Computed values

* Mo(110)-supported Zn3 cluster, most stable of the structures adsorbed flat: r2SCAN+rVV10 r_min(Zn-Zn) within the cluster 2.65 angstrom, min. distance to a surface molybdenum atom 2.57 angstrom, Σq_Bader over the cluster atoms -0.36 e, Σm_Hirshfeld over the cluster atoms (spin only) 0.0 Bohr magnetons, E_adh, frozen free-cluster reference (positive = bound) 5.83 eV
* Ir(111)-supported Zn6 cluster, most stable three-dimensional or standing geometry: r2SCAN+rVV10 r_min(Zn-Zn) within the cluster 2.45 angstrom, min. distance to a surface iridium atom 2.51 angstrom, Σq_Bader over the cluster atoms 1.70 e, Σm_Hirshfeld over the cluster atoms (spin only) 0.0 Bohr magnetons, E_adh, frozen free-cluster reference (positive = bound) 11.48 eV
* 2-atom zinc cluster adsorbed on θ-TaN(0001) whose next N sites are all filled by NH, most stable of the structures adsorbed flat: DFT-PBEsol (remark: an idealized termination) r_min(Zn-Zn) within the cluster 2.84 angstrom, min. distance to a surface hydrogen atom 2.51 angstrom, Σq_Bader over the cluster atoms 0.04 e, Σm_Hirshfeld over the cluster atoms (spin only) 0.0 Bohr magnetons, E_adh, frozen free-cluster reference (positive = bound) 0.28 eV
* zinc cluster (n = 6) on a graphene support, most stable three-dimensional or standing geometry: r2SCAN+rVV10 r_min(Zn-Zn) within the cluster 2.54 angstrom, min. distance to a surface carbon atom 3.29 angstrom, Σq_Bader over the cluster atoms 0.08 e, Σm_Hirshfeld over the cluster atoms (spin only) 0.0 Bohr magnetons, E_adh, frozen free-cluster reference (positive = bound) 0.72 eV